DFT results

crystal & symmetry & system & method & remark & result \\
\hline
Pd2InCu3 & P4/mmm & - & PET-OMat-S (machine-learned potential) & - & volume per atom 14.7 Å3/atom \\
Nb4Au & I4/m & - & optB86b-vdW & - & DOS within ~0.2 eV of EF 0.979 states/eV per atom \\
KAu2 & Imma & - & HSE06 & - & lowest zone-centre optic mode frequency (negative when imaginary) 39.13 1/cm \\
HfVSe3Te & P3m1 & - & r²SCAN+D3(BJ) & - & DOS within ~0.2 eV of EF 0.445 states/eV per atom; spin polarization near the Fermi level 71.32 %; largest atomic spin magnetic moment 1.547 μB \\
HgHCl & P1 & - & optB88-vdW & without LO-TO splitting & ω_max(Γ) 4170 1/cm \\
Cs2NaTlF6 & Fm-3m & - & vdW-DF-cx & - & calculated min. direct gap 3.620 eV \\
ordered Sn0.125Ge0.625Si0.25 & I-4 & - & PBEsol & - & heat of formation 0.03 eV/atom \\
YRh3Ga2 & P6/mmm & - & PET-OMAD-S (machine-learned potential) & - & heat of formation -0.77 eV/atom \\
RhPt5 & C2/m & - & r²SCAN+SOC & - & DOS within ~0.2 eV of EF 1.685 states/eV per atom \\
Be2Zn & Fd-3m & - & LDA & without LO-TO splitting & ω_max(Γ) 799 1/cm \\
MgBi2Te4 & R-3m & - & DD-RSH-CAM & - & calculated min. direct gap 1.116 eV \\
ordered GeTe0.25Se1.75 & P3m1 & - & r2SCAN & - & volume per atom 25.0 Å3/atom \\
Mg2KGaS4 & I-42m & with the lattice vectors of Mg2AgGaS4 & HSE06 & - & calculated energy band gap 4.23 eV \\
Ir5Si & Cmmm & - & r2SCAN & - & heat of formation -0.07 eV/atom \\
Al3PSb2 & Imm2 & - & HLE17 & - & calculated min. direct gap 1.620 eV \\
CsRb5Cl2Br4 & C2/m & - & MACE-MPA-0 (machine-learned potential) & - & bulk modulus 12 GPa \\